Simulation summary

r2SCAN+U predicts that Bi3W2SbO12 [P1] has a ΔHf of -1.83 eV per atom.